Computed values

1. CH2CNCCH on Co/Si-terminated CoSi2(110): rev-vdW-DF2 zero-point energy change on adsorption (ΔZPE) 0.12 eV, q_Bader(ads) -2.56 e, adsorption-induced work function shift Δφ for a surface area of 1.21 nm² per adsorbate -0.37 eV, highest harmonic vibrational frequency of the adsorbate 3115 1/cm
2. chromium at the Σ5 (310)[001] symmetric tilt grain boundary in fcc rhodium, one solute atom per 0.91 nm²: r2SCAN meta-GGA (remark: only its sign was checked against measurements) solute-induced change in the work of separation per solute atom in the Rice-Wang model, lowest-energy site on either fracture surface (negative = embrittling) -0.17 eV, ΔW_sep per unit area with the solute on its preferred fracture surface, at the most stable site -0.03 J/m^2
3. melt-quenched amorphous InGaZnO4 (quench rate 3 K/ps), O atom (bonded to 2 In, 1 Ga and 1 Zn; 2.73 Å from the defect) at interstitial H (charge +1; as a hydroxyl; nearest metals Zn at 2.3 Å, Zn at 2.4 Å, Zn at 2.5 Å, Ga at 2.6 Å and In at 2.9 Å): r2SCAN meta-GGA (remark: not checked against measurements; a learned potential made the glass; includes a lasting rearrangement of the glass; without the cell's charged background, about 0.2 eV higher per unit of positive charge; with the core hole its sign may differ) initial-state O 1s core-level shift (CLS) from the mean O binding energy in the defect-free film -0.43 eV, initial-state contribution to the O 1s binding energy shift, referenced to the same atom with no defect present 0.14 eV
4. amorphous oxide with a metal composition of In:Ga:Zn = 2:1:1, O atom (bonded to 2 In and 2 Zn; 2.89 Å from the defect) at an O vacancy holding one H (charge -1; as H on metal; the missing O was bonded to 2 In and 1 Ga; nearest metals In at 2.0 Å, In at 2.1 Å, Ga at 2.1 Å, Zn at 2.7 Å and Zn at 3.2 Å): HSE06 on r2SCAN geometries (remark: such values missed their lab check; a learned potential made the glass; it may ionize in a larger cell; metals trap two of the electrons, and in HSE06 such forms are almost never as stable as charge +1) ¹⁷O QCC (C_Q) 1.44 MHz